Relaxed structures from a DFT study of C on Si's site near the interface of nitrided SiO2 on the polar faces of 4H-SiC

They can include metastable forms and reference structures, such as a clean host or a free molecule. Learned potentials proposed many of the starting structures, and made any amorphous part.

A periodic cell (C84H3N13O62Si121), relaxed in HSE06:
283
Lattice="11.0972 0 0 -0.4268 11.089 0 -0.4669 -0.38 26.8402" pbc="T T T"
C 7.988 0.693 0.564
C 2.033 2.056 0.726
C 3.288 7.289 0.71
C 0.204 7.937 0.697
C 10.129 2.934 0.821
C 6.336 6.511 0.771
C 1.213 5.053 0.886
N 8.373 8.778 0.916
N 5.405 9.559 0.898
N 10.544 10.963 0.922
N 5.006 1.369 0.954
N 7.095 3.6 1
N 4.194 4.277 1
N 9.246 5.816 1.037
N 2.45 10.241 0.966
Si 9.73 1.127 1.329
Si 5.026 7.847 1.312
Si 10.045 9.28 1.318
Si 7.103 9.999 1.281
Si 1.578 0.318 1.377
Si 6.682 1.894 1.375
Si 3.76 2.582 1.388
Si 0.766 3.325 1.444
Si 2.946 5.511 1.446
Si 8.045 7.069 1.429
Si 1.991 8.543 1.355
Si 4.139 10.75 1.39
Si 8.774 4.129 1.458
Si 5.842 4.771 1.461
Si -0.163 6.242 1.489
C 9.683 1.125 3.231
C 4.992 7.765 3.222
C 1.99 8.488 3.248
C 10.125 9.229 3.228
C 7.128 10.021 3.207
C 1.578 0.372 3.266
C 6.71 1.847 3.264
C 3.712 2.583 3.28
C 0.746 3.325 3.31
C 8.83 4.079 3.322
C 5.855 4.82 3.325
C 2.881 5.557 3.313
C -0.121 6.279 3.338
C 7.976 7.048 3.301
C 4.141 10.724 3.273
Si 6.276 0.131 3.898
Si 3.286 0.861 3.909
Si 0.299 1.596 3.9
Si 8.406 2.343 3.907
Si 5.426 3.08 3.917
Si 2.453 3.821 3.93
Si 10.547 4.551 3.939
Si 7.555 5.32 3.942
Si 4.581 6.055 3.925
Si 1.589 6.778 3.925
Si 9.688 7.529 3.923
Si 6.697 8.29 3.881
Si 3.708 8.997 3.883
Si 0.721 9.73 3.888
Si 8.837 10.477 3.862
C 6.276 0.127 5.796
C 3.289 0.863 5.8
C 0.299 1.596 5.789
C 8.41 2.34 5.797
C 5.43 3.083 5.804
C 2.446 3.825 5.813
C 10.548 4.556 5.816
C 7.555 5.315 5.821
C 4.577 6.053 5.811
C 1.586 6.78 5.813
C 9.686 7.526 5.807
C 6.692 8.272 5.788
C 3.709 8.993 5.787
C 0.726 9.726 5.783
C 8.835 10.469 5.766
Si 1.58 0.359 6.405
Si 9.688 1.098 6.402
Si 6.705 1.849 6.427
Si 3.725 2.59 6.423
Si 0.735 3.322 6.42
Si 8.831 4.072 6.417
Si 5.849 4.813 6.435
Si 2.873 5.553 6.431
Si -0.129 6.291 6.42
Si 7.976 7.041 6.432
Si 4.99 7.774 6.432
Si 2.006 8.502 6.43
Si 10.116 9.247 6.418
Si 7.128 9.988 6.418
Si 4.141 10.718 6.422
C 1.583 0.351 8.281
C 9.688 1.092 8.279
C 6.704 1.851 8.315
C 3.729 2.592 8.302
C 0.736 3.321 8.302
C 8.825 4.077 8.288
C 5.843 4.81 8.322
C 2.874 5.552 8.312
C -0.135 6.294 8.295
C 7.979 7.036 8.325
C 4.986 7.767 8.325
C 2.003 8.5 8.325
C 10.12 9.248 8.309
C 7.128 9.982 8.312
C 4.14 10.716 8.317
Si -0.116 -0.117 8.934
Si 7.985 0.618 8.94
Si 4.995 1.356 8.944
Si 2.032 2.058 8.899
Si 10.091 2.825 8.872
Si 7.128 3.582 8.943
Si 1.16 5.079 8.902
Si 9.265 5.792 8.938
Si 4.139 4.314 8.962
Si 6.267 6.536 8.953
Si 3.278 7.272 8.973
Si 0.29 8.008 8.951
Si 8.418 8.764 8.952
Si 5.421 9.485 8.954
Si 2.429 10.224 8.954
C 10.082 2.82 10.719
C -0.11 -0.11 10.832
C 7.987 0.623 10.835
C 4.989 1.357 10.836
C 2.04 2.034 10.763
C 7.133 3.587 10.835
C 1.159 5.082 10.765
C 9.267 5.788 10.836
C 6.267 6.535 10.845
C 4.138 4.314 10.872
C 3.26 7.268 10.889
C 0.276 7.998 10.852
C 8.431 8.773 10.852
C 5.419 9.474 10.853
C 2.425 10.216 10.857
Si 0.73 3.305 11.158
Si 9.709 1.128 11.437
Si 6.696 1.862 11.442
Si 8.862 4.051 11.438
Si 7.988 7.039 11.432
Si 1.582 0.349 11.523
Si 3.692 2.578 11.475
Si 5.859 4.81 11.486
Si 2.834 5.529 11.503
Si -0.125 6.257 11.491
Si 4.976 7.743 11.497
Si 1.957 8.507 11.498
Si 10.15 9.275 11.487
Si 7.129 9.988 11.462
Si 4.141 10.718 11.457
C 0.736 3.261 12.883
C 9.724 1.155 13.332
C 6.679 1.873 13.309
C 8.004 7.066 13.288
C 7.148 9.992 13.348
C 4.151 10.706 13.341
C 3.651 2.566 13.386
C 8.899 4.036 13.353
C 5.895 4.821 13.399
C 2.803 5.508 13.435
C -0.133 6.218 13.444
C 4.934 7.721 13.409
C 1.831 8.6 13.402
C 10.298 9.334 13.418
C 1.546 0.2 13.54
Si 6.27 0.148 13.947
Si 0.36 1.756 13.917
Si 8.402 2.345 13.916
Si 2.195 3.712 13.9
Si -0.377 4.335 13.902
Si 7.67 5.33 13.919
Si 9.708 7.59 13.931
Si 3.642 9.006 13.905
Si 3.299 0.811 14.027
Si 5.404 3.104 13.994
Si 6.689 8.257 13.965
C 0.695 9.68 13.996
Si 8.864 10.54 13.955
Si 4.536 5.957 14.057
Si 1.539 6.764 14.077
C 0.72 3.257 15.195
H 6.691 8.237 15.444
O 7.975 5.471 15.527
O 3.498 8.976 15.526
N 0.694 9.464 15.516
O 3.638 0.934 15.64
O 8.388 2.191 15.554
N 9.462 7.824 15.622
O 8.56 10.745 15.579
N 6.302 0.408 15.689
O 4.547 5.668 15.695
N 5.36 3.092 15.755
N 1.653 6.858 15.841
Si 7.924 0.759 16.183
Si 2.081 8.545 16.176
Si 5.047 1.453 16.296
H 0.7 3.246 16.283
Si 8.997 6.365 16.406
Si -0.626 8.878 16.544
Si 5.027 4.496 16.731
O 10.383 5.515 16.661
Si 0.614 6.354 17.139
O 0.034 7.807 17.595
O 6.157 5.183 17.683
O 8.249 6.792 17.741
O 2.414 8.742 17.722
O 9.883 9.833 17.715
O 7.912 0.895 17.759
O 4.877 1.518 17.911
O 3.956 3.954 17.859
Si 6.905 6.351 18.505
O 1.147 5.766 18.573
O 5.996 7.678 18.677
O 0.305 0.743 18.844
Si 4.02 2.612 18.775
O 2.52 2.082 19.038
Si 10.057 10.527 19.16
Si 7.642 0.374 19.252
Si 2.429 8.972 19.301
O 6.037 10.346 19.29
O 2.114 10.541 19.514
Si 1.716 0.84 19.637
Si 5.525 8.848 19.691
O 8.591 10.791 19.712
O 3.93 8.768 19.834
O 7.463 5.803 19.912
Si 0.683 6.453 20.005
O 1.413 7.92 20.019
O 7.464 1.709 20.139
O 10.148 6.247 20.11
O 4.683 2.8 20.228
O -0.348 9.872 20.516
Si 8.825 5.514 20.735
O 8.962 3.886 20.835
O 6.136 8.483 21.133
O 1.343 0.96 21.222
Si 7.965 2.699 21.328
O 1.206 5.757 21.374
Si 5.176 2.615 21.75
Si 0.199 10.706 21.822
O 6.599 3.376 21.898
O 7.58 10.43 22.127
O 5.476 1.077 22.178
O 8.575 6.097 22.211
O 8.694 1.827 22.487
Si 6.588 9.214 22.481
O 10.502 -0.023 22.788
O 4.041 3.123 22.765
O 1.277 9.951 22.771
Si 8.957 0.31 22.993
Si 1.309 5.803 22.982
O 5.333 9.821 23.289
O 7.35 8.153 23.381
O 1.871 4.378 23.457
Si 7.739 6.605 23.474
O 2.348 6.935 23.468
Si 5.295 0.248 23.555
O 6.404 5.715 23.689
O -0.075 6.099 23.753
O 3.731 0.239 23.866
Si 3.2 3.677 24.017
Si 2.04 10.382 24.141
O 8.587 0 24.555
O 4.591 7.334 24.7
O 6.131 0.879 24.81
O 4.19 4.706 24.775
Si 5.295 5.879 24.84
O 8.656 6.557 24.785
Si 2.996 7.546 24.804
O 2.564 9.079 24.915
O 1.518 0.158 25.113
O 2.635 2.572 25.057
Si 10.13 6.049 25.102
O -0.048 2.179 25.231
O 8.282 2.351 25.367
Si 7.599 0.858 25.526
O 9.961 4.475 25.487
Si 1.433 1.671 25.684
Si 9.735 2.913 25.844
O 2.543 6.74 26.144
O -0.297 7.133 26.144
O 6.106 5.874 26.23
H 0.784 4.68 26.637

A periodic cell (C84H3N13O62Si121, charge -1, net moment 1 μB), relaxed in HSE06:
283
Lattice="11.0972 0 0 -0.4268 11.089 0 -0.4669 -0.38 26.8402" pbc="T T T"
C 7.993 0.706 0.558
C 2.034 2.066 0.733
C 3.289 7.293 0.701
C 0.206 7.948 0.687
C 10.133 2.944 0.82
C 6.336 6.521 0.763
N 5.01 1.383 0.946
C 1.218 5.064 0.884
N 8.376 8.791 0.907
N 5.408 9.571 0.889
N 10.548 10.975 0.918
N 7.098 3.614 0.993
N 4.197 4.29 0.996
N 9.25 5.828 1.027
N 2.454 10.254 0.963
Si 9.733 1.138 1.327
Si 5.028 7.858 1.303
Si 1.995 8.554 1.343
Si 10.049 9.291 1.312
Si 7.106 10.013 1.274
Si 1.581 0.329 1.379
Si 6.686 1.908 1.368
Si 3.764 2.594 1.385
Si 0.769 3.337 1.444
Si 2.949 5.522 1.445
Si 8.047 7.081 1.419
Si 4.143 10.763 1.384
Si 8.778 4.141 1.452
Si 5.845 4.783 1.457
Si -0.159 6.254 1.482
C 9.686 1.14 3.225
C 4.995 7.779 3.213
C 1.995 8.502 3.237
C 10.129 9.243 3.219
C 7.132 10.036 3.197
C 1.582 0.385 3.262
C 6.714 1.863 3.255
C 3.717 2.598 3.275
C 0.75 3.341 3.306
C 8.834 4.095 3.314
C 5.859 4.836 3.318
C 2.886 5.571 3.309
C -0.118 6.294 3.329
C 7.979 7.063 3.29
C 4.146 10.74 3.265
Si 6.281 0.148 3.891
Si 3.291 0.876 3.904
Si 0.303 1.611 3.896
Si 8.41 2.36 3.902
Si 5.431 3.097 3.913
Si 2.457 3.836 3.926
Si 10.55 4.567 3.933
Si 7.559 5.336 3.936
Si 4.586 6.071 3.921
Si 1.593 6.793 3.919
Si 9.691 7.544 3.915
Si 6.701 8.305 3.873
Si 3.712 9.012 3.876
Si 0.725 9.744 3.882
Si 8.841 10.493 3.856
C 6.282 0.147 5.785
C 3.296 0.882 5.791
C 0.303 1.616 5.78
C 8.415 2.36 5.788
C 5.437 3.103 5.796
C 2.451 3.843 5.804
C 10.55 4.577 5.806
C 7.559 5.334 5.812
C 4.583 6.072 5.804
C 1.59 6.798 5.803
C 9.689 7.544 5.796
C 6.697 8.291 5.777
C 3.715 9.012 5.777
C 0.731 9.743 5.772
C 8.839 10.488 5.756
Si 1.585 0.378 6.397
Si 9.692 1.119 6.395
Si 6.711 1.869 6.424
Si 3.733 2.61 6.417
Si 0.738 3.344 6.412
Si 8.835 4.093 6.414
Si 5.854 4.834 6.434
Si 2.879 5.572 6.426
Si -0.126 6.311 6.415
Si 7.981 7.059 6.427
Si 4.998 7.794 6.429
Si 2.011 8.52 6.424
Si 10.121 9.266 6.411
Si 7.133 10.008 6.412
Si 4.148 10.738 6.416
C 1.59 0.375 8.266
C 9.692 1.116 8.266
C 6.71 1.875 8.308
C 3.739 2.617 8.288
C 0.738 3.349 8.286
C 8.829 4.101 8.281
C 5.85 4.835 8.319
C 2.88 5.574 8.3
C -0.131 6.317 8.284
C 7.984 7.056 8.315
C 4.996 7.79 8.316
C 2.01 8.521 8.311
C 10.123 9.27 8.294
C 7.133 10.006 8.3
C 4.15 10.738 8.304
Si -0.114 -0.094 8.921
Si 7.991 0.641 8.936
Si 5.001 1.378 8.942
Si 2.039 2.091 8.878
Si 10.096 2.849 8.866
Si 7.134 3.606 8.944
Si 1.165 5.107 8.896
Si 9.271 5.817 8.94
Si 0.296 8.031 8.943
Si 8.419 8.785 8.941
Si 2.439 10.246 8.94
Si 4.145 4.34 8.961
Si 6.276 6.562 8.96
Si 3.289 7.293 8.966
Si 5.428 9.507 8.954
C 2.049 2.079 10.726
C 10.087 2.849 10.71
C -0.107 -0.082 10.808
C 7.994 0.648 10.826
C 4.995 1.38 10.831
C 7.139 3.613 10.832
C 1.165 5.118 10.754
C 9.273 5.815 10.836
C 0.281 8.024 10.834
C 8.427 8.795 10.825
C 2.439 10.242 10.828
C 4.144 4.344 10.867
C 6.278 6.566 10.854
C 3.277 7.29 10.868
C 5.427 9.498 10.85
Si 0.738 3.34 11.143
Si 9.717 1.153 11.43
Si 6.703 1.886 11.44
Si 8.87 4.077 11.442
Si 8.003 7.073 11.45
Si 1.597 0.39 11.463
Si 3.696 2.608 11.463
Si 5.865 4.84 11.49
Si 2.837 5.564 11.508
Si -0.118 6.29 11.498
Si 4.979 7.772 11.513
Si 1.971 8.529 11.473
Si 10.143 9.297 11.459
Si 7.14 10.012 11.461
Si 4.146 10.736 11.459
C 0.745 3.301 12.865
C 9.736 1.184 13.324
C 6.688 1.896 13.304
C 8.035 7.113 13.311
C 7.171 10.019 13.343
C 4.159 10.721 13.343
C 1.565 0.24 13.415
C 3.656 2.597 13.367
C 8.907 4.061 13.354
C 5.902 4.852 13.398
C 2.799 5.558 13.44
C -0.126 6.252 13.44
C 4.927 7.757 13.431
C 1.823 8.66 13.357
C 10.322 9.378 13.369
C 0.73 9.799 13.498
Si 6.284 0.165 13.938
Si 0.379 1.781 13.877
Si 8.413 2.368 13.923
Si 2.203 3.749 13.888
Si -0.364 4.366 13.902
Si 7.682 5.367 13.923
Si 3.303 0.834 13.996
Si 5.411 3.13 13.985
Si 9.759 7.645 13.996
Si 6.699 8.291 13.975
Si 3.604 9.035 13.956
Si 8.903 10.562 13.963
Si 4.534 5.986 14.065
Si 1.519 6.822 14.121
C 0.743 3.262 15.173
O 7.965 5.486 15.528
H 6.712 8.285 15.454
O 3.648 0.956 15.608
O 8.392 2.199 15.56
O 3.427 8.969 15.565
O 8.587 10.762 15.582
N 6.321 0.412 15.676
N 5.367 3.097 15.741
O 4.534 5.662 15.697
N 9.565 7.803 15.702
N 1.575 6.851 15.879
Si 7.942 0.756 16.185
Si 5.06 1.452 16.269
H 0.728 3.233 16.261
N 0.766 9.541 16.272
Si 9.026 6.336 16.421
Si 2.069 8.528 16.385
O 10.367 5.397 16.642
Si 4.997 4.481 16.73
Si -0.566 8.77 16.853
Si 0.593 6.231 17.183
O 6.105 5.154 17.713
O 8.23 6.723 17.745
O 7.923 0.858 17.766
O 3.908 3.896 17.826
O 4.921 1.499 17.887
O -0.098 7.535 17.862
O 2.717 8.24 17.855
O 9.612 9.548 17.974
Si 6.885 6.321 18.511
O 1.158 5.577 18.599
Si 3.976 2.54 18.723
O 5.979 7.651 18.701
O 0.281 0.549 18.807
O 2.511 1.896 18.892
Si 7.624 0.385 19.269
Si 2.514 8.765 19.344
O 2.092 10.327 19.348
O 6.064 10.309 19.321
Si 9.973 10.422 19.262
Si 1.735 0.638 19.505
Si 5.559 8.812 19.745
O 9.016 -0.138 19.853
O 7.434 5.777 19.926
Si 0.678 6.338 19.99
O 3.979 8.753 20.038
O 7.338 1.73 20.121
O 10.141 6.155 20.142
O 1.455 7.781 20.1
O 4.559 2.75 20.211
O -0.414 9.787 20.619
Si 8.795 5.481 20.747
O 8.895 3.853 20.867
O 1.46 0.816 21.114
O 6.264 8.437 21.146
Si 7.864 2.687 21.324
O 1.181 5.629 21.383
Si 5.085 2.592 21.722
Si 0.214 10.689 21.827
O 6.495 3.375 21.877
O 5.413 1.064 22.17
O 8.551 6.089 22.221
O 7.67 10.361 22.194
O 8.57 1.813 22.496
Si 6.636 9.179 22.509
O 3.956 3.106 22.744
O 10.555 0.144 22.769
O 1.244 9.929 22.827
Si 8.986 0.334 23.001
Si 1.279 5.767 22.977
O 5.35 9.809 23.25
Si 5.294 0.223 23.543
O 1.818 4.364 23.547
Si 7.725 6.569 23.495
O 2.328 6.901 23.452
O 7.32 8.116 23.469
O 6.396 5.667 23.694
O -0.1 6.113 23.742
O 3.742 0.188 23.912
Si 3.17 3.655 24.028
Si 2.033 10.351 24.176
O 8.649 0.028 24.577
O 4.573 7.301 24.672
O 6.159 0.856 24.782
O 4.186 4.668 24.775
Si 5.281 5.85 24.833
O 8.637 6.505 24.81
Si 2.978 7.507 24.788
O 2.543 9.035 24.938
O 2.643 2.534 25.071
Si 10.13 6.044 25.101
O 1.522 0.132 25.157
O -0.048 2.158 25.237
O 8.279 2.371 25.37
Si 7.617 0.866 25.516
O 9.997 4.467 25.491
Si 1.43 1.654 25.697
Si 9.742 2.911 25.843
O 2.547 6.702 26.14
O -0.299 7.141 26.135
O 6.09 5.871 26.225
H 0.793 4.689 26.636

A periodic cell (C84H3N13O62Si121, charge -2), relaxed in HSE06:
283
Lattice="11.0972 0 0 -0.4268 11.089 0 -0.4669 -0.38 26.8402" pbc="T T T"
C 7.993 0.706 0.556
C 2.034 2.067 0.732
C 3.289 7.293 0.701
C 0.205 7.948 0.687
C 10.133 2.944 0.819
C 6.335 6.522 0.764
N 5.01 1.383 0.944
C 1.218 5.064 0.882
N 8.376 8.791 0.904
N 5.408 9.57 0.887
N 10.548 10.975 0.915
N 7.097 3.615 0.99
N 4.197 4.29 0.993
N 9.25 5.828 1.023
N 2.454 10.254 0.96
Si 9.733 1.138 1.329
Si 5.027 7.859 1.307
Si 1.995 8.554 1.346
Si 10.048 9.291 1.315
Si 7.106 10.012 1.277
Si 1.581 0.329 1.381
Si 6.686 1.908 1.37
Si 3.764 2.595 1.388
Si 0.769 3.338 1.446
Si 2.949 5.522 1.448
Si 8.047 7.081 1.421
Si 4.142 10.763 1.387
Si 8.777 4.142 1.454
Si 5.845 4.783 1.46
Si -0.159 6.254 1.484
C 9.686 1.14 3.224
C 4.995 7.779 3.212
C 1.995 8.502 3.236
C 10.129 9.244 3.217
C 7.132 10.036 3.195
C 1.582 0.385 3.26
C 6.714 1.863 3.253
C 3.717 2.598 3.273
C 0.75 3.341 3.304
C 8.833 4.095 3.312
C 5.858 4.836 3.317
C 2.886 5.571 3.308
C -0.118 6.294 3.327
C 7.979 7.063 3.288
C 4.146 10.74 3.263
Si 6.281 0.148 3.894
Si 3.291 0.877 3.908
Si 0.303 1.611 3.899
Si 8.41 2.36 3.905
Si 5.431 3.097 3.917
Si 2.457 3.836 3.93
Si 10.55 4.568 3.937
Si 7.559 5.336 3.94
Si 4.586 6.07 3.926
Si 1.593 6.793 3.923
Si 9.691 7.544 3.919
Si 6.701 8.305 3.877
Si 3.712 9.012 3.88
Si 0.725 9.744 3.885
Si 8.841 10.493 3.859
C 6.283 0.148 5.782
C 3.296 0.882 5.789
C 0.303 1.615 5.778
C 8.414 2.361 5.786
C 5.436 3.104 5.795
C 2.451 3.843 5.803
C 10.55 4.576 5.804
C 7.559 5.334 5.811
C 4.583 6.073 5.803
C 1.59 6.797 5.801
C 9.689 7.544 5.794
C 6.698 8.292 5.776
C 3.715 9.012 5.776
C 0.731 9.742 5.769
C 8.84 10.488 5.753
Si 1.585 0.377 6.404
Si 9.692 1.12 6.399
Si 6.711 1.869 6.429
Si 3.732 2.609 6.424
Si 0.738 3.343 6.419
Si 8.835 4.094 6.419
Si 5.854 4.834 6.441
Si 2.878 5.572 6.432
Si -0.126 6.311 6.42
Si 7.981 7.059 6.433
Si 4.998 7.794 6.434
Si 2.011 8.521 6.431
Si 10.121 9.266 6.417
Si 7.134 10.008 6.417
Si 4.149 10.739 6.42
C 1.59 0.373 8.264
C 9.691 1.118 8.261
C 6.71 1.875 8.307
C 3.738 2.615 8.289
C 0.738 3.347 8.284
C 8.829 4.102 8.281
C 5.848 4.836 8.32
C 2.88 5.574 8.298
C -0.131 6.316 8.281
C 7.984 7.057 8.313
C 4.997 7.79 8.315
C 2.011 8.521 8.309
C 10.124 9.27 8.291
C 7.133 10.007 8.298
C 4.152 10.739 8.299
Si -0.115 -0.092 8.929
Si 7.992 0.641 8.941
Si 4.999 1.377 8.947
Si 2.038 2.085 8.896
Si 10.097 2.849 8.871
Si 7.133 3.606 8.948
Si 1.165 5.105 8.902
Si 9.271 5.819 8.945
Si 2.442 10.246 8.947
Si 4.142 4.338 8.968
Si 6.276 6.564 8.966
Si 3.289 7.293 8.976
Si 0.296 8.031 8.951
Si 8.421 8.786 8.952
Si 5.429 9.508 8.96
C 2.041 2.055 10.73
C 10.087 2.851 10.711
C -0.123 -0.072 10.797
C 7.992 0.65 10.827
C 4.995 1.38 10.832
C 7.139 3.614 10.832
C 1.164 5.113 10.754
C 9.273 5.817 10.836
C 0.279 8.014 10.827
C 8.437 8.797 10.821
C 2.46 10.238 10.817
C 4.141 4.34 10.869
C 6.279 6.566 10.857
C 3.272 7.293 10.863
C 5.432 9.499 10.851
Si 0.748 3.326 11.145
Si 9.719 1.154 11.432
Si 6.701 1.885 11.441
Si 8.872 4.08 11.443
Si 1.577 0.303 11.52
Si 3.68 2.597 11.463
Si 5.862 4.84 11.49
Si 2.837 5.572 11.504
Si -0.116 6.294 11.498
Si 8.008 7.084 11.45
Si 4.97 7.773 11.511
Si 1.942 8.559 11.501
Si 10.187 9.314 11.491
Si 7.15 10.006 11.46
Si 4.145 10.734 11.461
C 0.745 3.309 12.867
C 0.73 9.81 13.226
C 9.739 1.187 13.326
C 6.689 1.897 13.305
C 8.035 7.115 13.315
C 7.169 10.022 13.344
C 4.151 10.722 13.347
C 1.568 0.278 13.428
C 3.658 2.602 13.37
C 8.908 4.066 13.354
C 5.902 4.854 13.398
C 2.801 5.559 13.44
C -0.126 6.261 13.441
C 4.928 7.759 13.432
C 1.839 8.634 13.36
C 10.293 9.377 13.369
Si 6.28 0.162 13.933
Si 0.392 1.786 13.878
Si 8.418 2.369 13.92
Si 2.204 3.755 13.886
Si -0.359 4.377 13.899
Si 7.683 5.37 13.919
Si 3.288 0.84 13.998
Si 5.409 3.131 13.978
Si 9.759 7.662 13.998
Si 6.697 8.294 13.971
Si 3.592 9.03 13.96
Si 8.911 10.556 13.959
Si 4.534 5.991 14.059
Si 1.526 6.836 14.115
C 0.741 3.282 15.174
O 7.963 5.482 15.529
H 6.713 8.286 15.451
O 3.652 0.961 15.614
O 8.389 2.206 15.561
O 3.436 8.977 15.577
O 8.588 10.765 15.584
N 6.323 0.414 15.676
N 5.37 3.099 15.74
O 4.538 5.667 15.697
N 9.575 7.79 15.716
N 1.573 6.848 15.885
Si 7.944 0.759 16.175
Si 5.064 1.453 16.262
H 0.725 3.26 16.261
N 0.772 9.54 16.321
Si 9.029 6.325 16.419
Si 2.074 8.527 16.384
Si 4.995 4.481 16.72
O 10.365 5.384 16.659
Si -0.56 8.755 16.866
Si 0.595 6.224 17.18
O 6.097 5.148 17.72
O 7.927 0.861 17.762
O 3.905 3.897 17.822
O 8.233 6.707 17.75
O 4.93 1.502 17.887
O -0.1 7.516 17.884
O 2.733 8.226 17.857
O 9.603 9.528 17.99
Si 6.883 6.314 18.506
O 1.162 5.567 18.603
Si 3.977 2.54 18.712
O 5.983 7.649 18.701
O 0.282 0.54 18.807
O 2.514 1.892 18.89
Si 7.628 0.387 19.259
Si 2.52 8.76 19.337
O 6.071 10.308 19.322
Si 9.971 10.416 19.26
O 2.099 10.323 19.355
Si 1.739 0.632 19.497
Si 5.561 8.811 19.741
O 9.02 -0.127 19.856
O 7.426 5.775 19.931
Si 0.674 6.345 19.976
O 3.983 8.753 20.043
O 7.334 1.728 20.12
O 10.136 6.157 20.146
O 1.46 7.782 20.105
O 4.554 2.751 20.207
O -0.419 9.786 20.625
Si 8.791 5.481 20.742
O 8.892 3.852 20.866
O 1.462 0.815 21.109
O 6.268 8.436 21.144
Si 7.861 2.686 21.319
O 1.173 5.635 21.378
Si 5.081 2.591 21.715
Si 0.215 10.692 21.823
O 6.492 3.373 21.875
O 5.41 1.064 22.167
O 8.548 6.084 22.221
O 7.678 10.356 22.196
O 8.565 1.812 22.494
Si 6.639 9.178 22.505
O 3.955 3.104 22.742
O 10.558 0.153 22.769
O 1.243 9.933 22.827
Si 8.989 0.335 23
Si 1.274 5.77 22.969
O 5.355 9.811 23.247
Si 5.296 0.224 23.54
O 1.816 4.366 23.538
Si 7.723 6.566 23.494
O 2.322 6.903 23.45
O 7.318 8.113 23.469
O 6.394 5.665 23.695
O -0.103 6.113 23.741
O 3.745 0.186 23.912
Si 3.167 3.656 24.023
Si 2.033 10.353 24.175
O 8.651 0.029 24.576
O 4.569 7.301 24.662
O 6.162 0.857 24.778
O 4.182 4.67 24.769
Si 5.277 5.851 24.832
O 8.635 6.503 24.809
Si 2.975 7.507 24.786
O 2.542 9.035 24.935
O 2.639 2.537 25.065
Si 10.129 6.044 25.102
O 1.523 0.134 25.155
O -0.049 2.158 25.236
O 8.28 2.371 25.368
Si 7.619 0.865 25.518
O 9.997 4.466 25.487
Si 1.43 1.656 25.699
Si 9.742 2.911 25.846
O 2.549 6.703 26.138
O -0.3 7.143 26.132
O 6.084 5.876 26.223
H 0.794 4.69 26.634
